Within DFT-r2SCAN, ScMnPd<sub>2</sub> (Fm-3m, No. 225) is found to have a calculated band gap of 0.0 eV.

Pm<sub>2</sub>Cl<sub>3</sub> (C2/m, No. 12) was studied in DFT-HSE06 (remark: 4f levels left out), where its calculated band gap equals 1.1 eV.

Cs<sub>2</sub>KRhF<sub>6</sub> (Fm-3m, No. 225) was studied in DFT-HSE06, where its calculated band gap equals 4.6 eV.

WBrCl<sub>3</sub> (P-1, No. 2) was studied in DFT-HSE06, where its calculated band gap equals 1.2 eV.

Within DFT-HSE06, trigonal iron thiogallate is found to have a calculated band gap of 1.9 eV.

Measurements on Pd1.5Te2 (alloy) find a band gap of 0 eV (a metal, no gap). Within DFT-HSE06, Pd3Te4 (C2/m) is found to have a calculated band gap of 0.0 eV.

Within DFT-HSE06, antiperovskite Fe<sub>3</sub>CuN is found to have a calculated band gap of 0.0 eV.

VPd<sub>2</sub>Pt<sub>9</sub> (P4/mmm, No. 123) was studied in DFT-r2SCAN, where its calculated band gap equals 0.0 eV.

Within DFT-r2SCAN, ZrPd5Si (P4/mmm) is found to have a calculated band gap of 0.0 eV.

Within DFT-HSE06, Li<sub>2</sub>TlInTe<sub>4</sub> (I-4, No. 82) is found to have a calculated band gap of 1.7 eV.

Within DFT-HSE06, iron iridium chloride (Fe2IrCl8) (Cm) is found to have a calculated band gap of 1.4 eV.

MgIn2VF6 (Fm-3m) was studied in DFT-HSE06, where its calculated band gap equals 2.6 eV.

Within DFT-r2SCAN, Y<sub>5</sub>Ru<sub>3</sub>Ga<sub>2</sub> (I2<sub>1</sub>3, No. 199) is found to have a calculated band gap of 0.0 eV.

Within DFT-r2SCAN, Zr<sub>5</sub>Ir<sub>6</sub>In (Immm, No. 71) is found to have a calculated band gap of 0.0 eV.

NaOsCl<sub>5</sub> (C2/c, No. 15) was studied in r²SCAN+rVV10, where its calculated band gap equals 0.7 eV.

Na<sub>2</sub>MgGeO<sub>4</sub> (Pc, No. 7) was studied in GW (G0W0@r²SCAN), where its calculated band gap equals 6.6 eV.

Within DFT-HSE06, Y<sub>2</sub>ScRhPd<sub>2</sub>Sn<sub>3</sub> (Amm2, No. 38) is found to have a calculated band gap of 0.0 eV.

Pd<sub>2</sub>OF<sub>3</sub> (Pm, No. 6) was studied in DFT-HSE06, where its calculated band gap equals 0.8 eV.

Tl<sub>2</sub>SrSiO<sub>4</sub> (Pmn2<sub>1</sub>, No. 31) was studied in DFT-HSE06, where its calculated band gap equals 1.7 eV.

Within DFT-HSE06, BaUZrO<sub>6</sub> (P-31c, No. 163) is found to have a calculated band gap of 4.1 eV.

Within r²SCAN+U, CsCo(SeO<sub>4</sub>)<sub>2</sub> (P-1, No. 2) is found to have a calculated band gap of 1.5 eV.

As measured, BaNi2As2 (phase not stated) has a band gap of 0 eV (a metal, no gap). BaNi2As2 (C2/c) was studied in DFT-HSE06, where its calculated band gap equals 0.0 eV.

Within r²SCAN+U, Mn<sub>2</sub>PaNbO<sub>8</sub> (P1, No. 1) is found to have a calculated band gap of 1.8 eV.

Ba<sub>3</sub>ScRu<sub>2</sub>O<sub>9</sub> (P-3m1, No. 164) was studied in DFT-HSE06, where its calculated band gap equals 0.0 eV.